With r2SCAN+DMFT at 600 K with no U on the anions, we obtain for RuTiYO₆ in Pna2₁ (double counting: following, bands: r2scan, kelvin: 600, wavelength: 633) (remark: as a metal, which may be false) an energy gap of the paramagnetic state in the DFT+DMFT calculation of optical properties of 0.0 eV, a DMFT reflectance at 633 nm of 25 %, an absorption coefficient at a wavelength of 633 nm from dynamical mean-field theory of 6.5 per μm, an optical spectral weight ratio SW_DMFT/SW_band (0.5 eV cutoff) of 18 %, a solar absorptance αs of the smooth metallic surface (DMFT) of 76 % and a DMFT luminous transmittance of a 10 nm thick metallic film of 60 %.
With r2SCAN+DMFT at 600 K with no U on the anions, we obtain for Cr₂O₃ in Pbca (double counting: following, bands: r2scan, kelvin: 600, wavelength: 633) an energy gap of the paramagnetic state in the DFT+DMFT calculation of optical properties of 1.7 eV, a DMFT reflectance at 633 nm of 24 %, an absorption coefficient at a wavelength of 633 nm from dynamical mean-field theory of 2.6 per μm, an E(α = 5 μm⁻¹) in DMFT (insulator) of 2.2 eV and a solar absorptance αs of the 200 nm insulating film (DMFT) of 35 %. Experiment gives Cr2O3 (R-3c) a band gap of 3.3 eV (crystalline).
Calculations on Rh₈Fe₃CoO₁₆ in P-4m2 (double counting: following, bands: pbesol, kelvin: 600, wavelength: 633) with PBEsol+DMFT at 600 K with no U on the anions yield an energy gap of the paramagnetic state in the DFT+DMFT calculation of optical properties of 0.8 eV, a DMFT reflectance at 633 nm of 29 %, an absorption coefficient at a wavelength of 633 nm from dynamical mean-field theory of 13.7 per μm, an E(α = 5 μm⁻¹) in DMFT (insulator) of 1.5 eV and a DMFT solar absorptance of a 200 nm film of 71 %.
With PBEsol+DMFT at 600 K with no U on the anions, we obtain for Fe2Pt2O7 in P-1 (double counting: following, bands: pbesol, kelvin: 600, wavelength: 633) an energy gap of the paramagnetic state in the DFT+DMFT calculation of optical properties of 0.8 eV, a DMFT reflectance at 633 nm of 29 %, an absorption coefficient at a wavelength of 633 nm from dynamical mean-field theory of 15.6 per μm, an E(α = 5 μm⁻¹) in DMFT (insulator) of 1.3 eV and a DMFT solar absorptance of a 200 nm film of 74 %.
With r2SCAN+DMFT at 600 K with no U on the anions, we obtain for Ti₃Ni₅O₁₂ in R3 (double counting: following, bands: r2scan, kelvin: 600, wavelength: 633) an energy gap of the paramagnetic state in the DFT+DMFT calculation of optical properties of 1.2 eV, a DMFT reflectance at 633 nm of 19 %, an absorption coefficient at a wavelength of 633 nm from dynamical mean-field theory of 8.5 per μm, an E(α = 5 μm⁻¹) in DMFT (insulator) of 1.2 eV and a DMFT solar absorptance of a 200 nm film of 70 %.
With PBEsol+DMFT at 600 K with no U on the anions, we obtain for rhombohedral BiFeO3 in R3c (double counting: following, bands: pbesol, kelvin: 600, wavelength: 633) an energy gap of the paramagnetic state in the DFT+DMFT calculation of optical properties of 1.7 eV, a DMFT reflectance at 633 nm of 21 %, an absorption coefficient at a wavelength of 633 nm from dynamical mean-field theory of 0.5 per μm, an E(α = 5 μm⁻¹) in DMFT (insulator) of 2.7 eV and a solar absorptance αs of the 200 nm insulating film (DMFT) of 19 %.